Calculated properties

ωB97M(2)//PBE0-D3(BJ) predicts that the gas-phase reaction TeCl(SH) → TeCl + SH (remark: not checked against measurements; spin-orbit coupling is treated only roughly) has a bond dissociation enthalpy at 298 K of 221.3 kJ/mol.

HSE06//r2SCAN+rVV10 gives the removal of one surface atom as HfBr4(g) on initially adsorbate-free monoclinic HfO2(-111) after uptake of 5.3 HBr per nm² (1.31 nm² supercell) (remark: not checked against measurements; a rebuilt layer, which a real surface needn't reach; an upper bound) a removal energy (at the easiest site found, with any ligands taken from the surface) of 3.83 eV.

harmonic transition-state theory on rev-vdW-DF2 predicts that the reaction CH2C* → CH2* + C* on Rh(211) (remark: this method missed its lab check on barriers) has a log10 of the forward rate constant in s⁻¹ (200 °C) of 0.0, a log10 of the forward rate constant in s⁻¹ (300 °C) of 2.3, a log10 of the forward rate constant in s⁻¹ (400 °C) of 3.9 and a log10 of the backward rate constant in s⁻¹ (300 °C, per site at unit coverages) of 1.8.

one-shot HSE06 on r2SCAN+rVV10 orbitals and geometries predicts that a free-standing (100) slab of tetragonal (P42/nmc) ZrO2 with 8 cation layers (Miller indices based on a 3.6 × 3.6 × 5.2 Å unit cell, relaxed in-plane lattice constants, areas taken before relaxation, unpassivated) (remark: not checked against measurements) has an energy of the crystal that it was cut from relative to the bulk monoclinic (P21/c) phase of 96.6 meV per cation.

ωB97M-V//ωB97X-D3(BJ) predicts that the gas-phase dissociation YCl2(NEtMe)⁻ → YCl2⁻ + NEtMe (remark: not checked against measurements) has a dissociation energy at 0 K of 3.14 eV.

LAK with a full core hole on r2SCAN geometries predicts that a hydroxyl's O at interstitial H (charge +1) in a-In–Ga–Zn–O with cation ratio In:Ga:Zn = 5:1:3 (remark: such values missed their lab check; a learned potential made the glass; some sites aren't minima in HSE06; some sites include a lasting rearrangement of the glass) has a centroid of the O K-edge absorption (over 528 to 548 eV, with 1 eV broadening, calibrated to ZnO's measured peak, mean over 16 sites) of 539.30 eV, a centroid of the O K-edge absorption (over 528 to 548 eV, with 1 eV broadening, calibrated to ZnO's measured peak, lowest of 16 sites) of 538.80 eV, a centroid of the O K-edge absorption (over 528 to 548 eV, with 1 eV broadening, calibrated to ZnO's measured peak, highest of 16 sites) of 539.75 eV, a scatter (1σ) of the centroid of the O K-edge absorption (over 16 sites) of 0.27 eV, a centroid of the O K-edge absorption (over 528 to 548 eV, with 1 eV broadening, calibrated to ZnO's measured peak, mean over the 6 sites where it's bonded to 2 In and 1 Zn) of 539.15 eV and a centroid of the O K-edge absorption (over 528 to 548 eV, with 1 eV broadening, calibrated to ZnO's measured peak, mean over the 5 sites where it's bonded to 3 In) of 539.41 eV.

optB88-vdW//rev-vdW-DF2 gives Ta(NH3)F3* → Ta(NH2)(HF)F2* on the N-terminated ε-TaN(10-11) surface (remark: this method puts whole depositions too far uphill) a reaction energy (each species adsorbed separately) of 1.25 eV.

r2SCAN meta-GGA gives the Ru adatom on Os2Al3-structured Ru2Al3(110) with mixed Al–Ru termination (bulk-truncated surface) (remark: not checked against measurements; its lowest form is Ru on Al's site plus Al adatom; uses lower magnetic states in which it wasn't relaxed; this ideal face wouldn't be stable in equilibrium) a Vineyard attempt frequency (along [-110]) of 2.7 THz and a magnitude of the saddle's imaginary frequency (along [-110]) of 1.7 THz.

PBE0-D3(BJ)/SMD//B3LYP-D4 predicts that Ge–Si hydrolysis (cluster: GeH(SiH3)F-SiH3, model for: SiGe, reagent and solvent: water) (associative mechanism, in pure water, 3 extra water molecules treated explicitly) (remark: this method missed its lab check) has a Gibbs energy of the reactant complex relative to the separated reactants (25 °C) of 22.0 kJ/mol, a Gibbs energy of the first intermediate relative to the separated reactants (adduct, 25 °C) of 17.7 kJ/mol, a Gibbs energy of the second transition state relative to the separated reactants (Ge-Si breaks and H transfer, 25 °C) of 154.5 kJ/mol, a Gibbs energy of the second intermediate relative to the separated reactants (with the bond broken and a new group on the center, 25 °C) of 151.3 kJ/mol, a Gibbs energy of the third transition state relative to the separated reactants (2 H transfers, 25 °C) of 147.8 kJ/mol and a Gibbs energy of the product complex relative to the separated reactants (25 °C) of 7.8 kJ/mol.

rev-vdW-DF2//r2SCAN+rVV10 predicts that SiH3(NMe2) adsorbed on bare rutile SnO2(110) (undissociated, 0.78 molecules/nm²) (remark: not checked against measurements; depends on the slab's thickness; at best metastable, as a reacted form is lower in r2SCAN+rVV10) has an adsorption energy (negative if bound) of -1.69 eV.

rev-vdW-DF2 gives splitting of chemisorbed CHC into adsorbed C2 and a hydrogen adatom on Si-terminated NiSi2(111) a C-H distance in the transition state (breaking bond) of 1.48 Å, a magnitude of the transition state's imaginary frequency (rigid slab) of 1247 cm-1, a net Bader charge on the adsorbate in the transition state of -1.77 e and a zero-point correction to the forward barrier of -0.15 eV.

PBE0-D3(BJ)//ωB97X-D3(BJ) gives S⁻ formation via the gas-phase ion-pair process ZrS + e → S⁻ + Zr⁺ + e (remark: not checked against measurements; a ground state's spin is unsure; an atom's spin-orbit lowering may be too small) a thermochemical threshold energy at 0 K of 10.03 eV.

PBEsol ΔSCF on r2SCAN+rVV10 geometries predicts that an N atom (bonded to 2 C and Si, and to Ga of the surface) of intact adsorbed SiH3(NMe2) on amorphous InGaZnO4 with 6.9 OH groups/nm² (0.86 nm⁻² coverage) (remark: its lab check passed, but had no case like this; one small patch, and a learned potential made the glass; the surface is metastable, as it has a lower form; partly dissociated, with a bond stretched by over 18%) has a core-level N 1s binding energy (from the vacuum level of the adsorbate-free surface, calibrated to one measured line) of 403.74 eV.

r2SCAN meta-GGA gives Co migration by the interstitial mechanism in diamond cubic Si in Fd-3m (path: the lowest for long-range travel, charge +1) (remark: this method missed its lab check) a lowest principal value of the saddle's elastic dipole less the ground state's orientation average (positive if it expands the crystal) of 1.7 eV, a middle principal value of the saddle's elastic dipole less the ground state's orientation average (positive if it expands the crystal) of 2.1 eV and a highest principal value of the saddle's elastic dipole less the ground state's orientation average (positive if it expands the crystal) of 3.9 eV.

TASK on r2SCAN geometries predicts that Si3Ge (P-4m2) containing 1.5×10²¹ Sn atoms/cm³ in place of 12.5% of the Ge atoms (ordered alloy, neutral dopants in a periodic supercell, undoped r2SCAN lattice parameters, without SOC) (remark: the same calculation in HSE06 missed its lab check) has a calculated change in the band gap on doping (between the host-like band edges) of -0.087 eV.

DFT-LDA gives GaN (wurtzite), Mg content 8.33% and Hf content 8.33% of cation sites ((0001) film, ε_xx = ε_yy = 0%, single SQS cell (Ga40Mg4Hf4N48)) (remark: not checked against measurements) an electromechanical coupling kt² of 4.6 %.

transition-state theory on HSE06-D3(BJ)//r2SCAN+rVV10 gives the reaction OH* + OctPO3H2 → C8H18O3P* + H2O (OctPO3H2 = octylphosphonic acid) on methylated amorphous SiO2 as a model for SiOCH, with 2.8 Si–CH3 nm⁻² and 1.4 OH nm⁻² (at a gas pressure of 10 Pa, in a 2.90 nm² simulation cell) (remark: r2SCAN+rVV10 missed its lab check on sticking probabilities; one patch of a glass that a learned potential made; the slab may have a lower form) a Arrhenius activation energy of the reaction from the adsorbed state (250 °C) of 0.87 eV, a log10 of the rate constant of the reaction from the adsorbed state in s⁻¹ (250 °C) of 3.2, a log10 of the reverse rate constant in s⁻¹ (250 °C) of 7.8 and a log10 of the reaction probability per collision (250 °C) of -3.0.

transition-state theory on rev-vdW-DF2//r2SCAN+rVV10 predicts that the reaction Ge (second layer) + Si (top layer) → Ge (top layer) + Si (second layer) (direct exchange between the top two layers; the two bonded atoms swap places directly, with no adatom or vacancy to help) on clean Si(001)-(2×1) under −1.5% biaxial strain (2.29 nm² supercell) (remark: not checked against measurements; a bare dimer is flat rather than buckled in some state; its electronic state is in doubt) has a log10 of the rate constant of crossing the barrier in s⁻¹ (400 °C) of 4.1, a log10 of the rate constant of crossing the barrier in s⁻¹ (600 °C) of 6.3, a log10 of the rate constant of crossing the barrier in s⁻¹ (800 °C) of 7.6 and a log10 of the rate constant of crossing the barrier in s⁻¹ (1000 °C) of 8.5.

transition-state theory on rev-vdW-DF2//r2SCAN+rVV10 (no better than guessing on published processes) gives the initial uptake of (cyclopentadienyl)tris(dimethylamido)hafnium after the inhibitor diethyl sulfide (100 Pa; a full layer wherever it stays) on clean Ru(0001) surface versus an a-HfO2 surface with 6.7 OH groups per nm² (gas-phase precursor at a pressure of 10 Pa) (remark: this method missed its lab check on sticking probabilities; first steps on ideal surfaces, not a film's selectivity; one patch of a glass that a learned potential made; this approach missed its lab check on selectivity; uptake on Ru(0001) is rough) a log10 of the uptake rate on Ru(0001) over that on HfO2 (150 °C) of -16.0, a log10 of the uptake rate on Ru(0001) over that on HfO2 (250 °C) of -15.0 and a log10 of the uptake rate on Ru(0001) over that on HfO2 (350 °C) of -14.0.

harmonic transition-state theory on r2SCAN+rVV10//rev-vdW-DF2 gives SiHN(CH3)2* → N(CH3)2* + SiH* on Si-terminated PtSi(011) (b < a < c) (remark: the same calculation in rev-vdW-DF2 missed its lab check on barriers) a log10 of the forward rate constant in s⁻¹ (200 °C) of 6.2, a log10 of the forward rate constant in s⁻¹ (300 °C) of 7.5, a log10 of the forward rate constant in s⁻¹ (400 °C) of 8.3 and a log10 of the backward rate constant in s⁻¹ (300 °C, per site at unit coverages) of 7.1.

PBE0-D3(BJ) gives gaseous Ta(iPr)F4 a Ta-C distance (centre to ligand) of 2.131 Å, a shortest Ta-F distance (centre to ligand) of 1.857 Å, a longest Ta-F distance (centre to ligand) of 1.879 Å, an intrinsic atomic orbital charge on the central Ta of 2.07 e and a Bader charge on the central Ta of 2.99 e.

r2SCAN+rVV10//rev-vdW-DF2 gives SiH2F(ads) → SiHF(ads) + H(ads) on the Mo(111) surface (remark: not checked against measurements) a reaction energy (each species adsorbed separately) of -0.15 eV.

harmonic transition-state theory on RPBE//rev-vdW-DF2 predicts that the surface reaction OH(ads) → H(ads) + O(ads) on Al/Sc-terminated Al3Sc(111) has a log10 of the forward rate constant in s⁻¹ (200 °C) of 4.6, a log10 of the forward rate constant in s⁻¹ (300 °C) of 6.1, a log10 of the forward rate constant in s⁻¹ (400 °C) of 7.1 and a log10 of the backward rate constant in s⁻¹ (300 °C, per site at unit coverages) of -3.4.

r2SCAN meta-GGA predicts that bulk SiGe (F-43m) in which 1.56% of the germanium sites are occupied by nitrogen (impurity density 3.7×10²⁰ cm⁻³) (ordered alloy phase, neutral dopant superlattice, r2SCAN cell parameters of the undoped host, 3m symmetry at the dopant, SOC excluded) (remark: not checked against measurements; the conduction band edge is ill-defined) has a shift on doping of the lowest level into which the conduction band edge splits (minority spin) of -0.162 eV, a spectral weight of the lowest level into which the conduction band edge splits (minority spin) of 33 %, a shift on doping of the second-lowest level into which the conduction band edge splits (minority spin) of 0.066 eV, a spectral weight of the second-lowest level into which the conduction band edge splits (minority spin) of 43 %, a shift on doping of the third-lowest level into which the conduction band edge splits (minority spin) of 0.144 eV and a spectral weight of the third-lowest level into which the conduction band edge splits (minority spin) of 21 %.